With r2SCAN, we obtain for Pt5CdSi [P4/mmm] an elastic shear modulus of 65 GPa and a Young's modulus E of 177 GPa.
With r2SCAN+rVV10, we obtain for LiScSiO4 [Pnma] an electron effective mass of 3.47 m_0.
With r2SCAN, we obtain for In12OsV3O28 [Imm2] a maximum atomic magnetic moment μ_max of 1.05 μB, a magnetization of 0.00 T and an E(lowest non-FM order) − E(FM) of -9 meV per magnetic atom.
Calculations on Ga2SnTe [I-42d] with HSE06 yield a V/N of 30 A^3/atom.
Calculations on LiMgPdSb [F-43m] (compare: mixture) with RPBE against the same mixture relaxed again yield an energy above the competing-phase mixture (RPBE) of 74 meV/atom.
Calculations on ZnInAlO4 [Cmcm] with r2SCAN yield an elastic shear modulus of 70 GPa and a Young's modulus E of 185 GPa.
Calculations on VMnSb2 [P-3m1] with r2SCAN yield an elastic shear modulus of 38 GPa and a Young's modulus E of 97 GPa.
Calculations on BaPdSi3 [I4mm] with r2SCAN yield an elastic shear modulus of 48 GPa and a Young's modulus E of 120 GPa.
Calculations on Pr2CuAg(001) surface [P4/mmm] with r2SCAN yield a surface energy per unit area of 1.1 J/m².
Calculations on Y3Sb2Te [Immm] with r2SCAN+rVV10 yield a bulk elastic modulus of 67 GPa.
With r2SCAN, we obtain for Y2WO6 (yttrium oxytungstate) [P212121] a bulk elastic modulus of 148 GPa.
With r2SCAN+rVV10, we obtain for PbHfO3 (lead hafnium oxide) [R-3] a bulk elastic modulus of 51 GPa. Measurements on PbHfO3 (orthorhombic perovskite, Pbam) find a bulk modulus of 142 GPa.
With RPBE, we obtain for the (010) surface of Nb5B6 [Cmmm] a DFT (RPBE) adsorption energy for H* of -0.84 eV.
With the study of doping limits (r2SCAN, against HSE06's band edges), we obtain for BaAs3 [C2/m] an E_CBM − E_pin for n-type doping of -0.31 eV and an E_pin(p-type) − E_VBM of -0.36 eV.
Calculations on LiPr2(CN2)2F3 [C2/c] with r2SCAN+rVV10 yield a bulk elastic modulus of 108 GPa.
With a hydrogen-like model (on r2SCAN+rVV10's band mass), we obtain for an Al_i center in ordered ZnTe0.75Se0.25 [P-43m] (remark: a hydrogen-like estimate) a donor CTL below the CB minimum of 0.02 eV.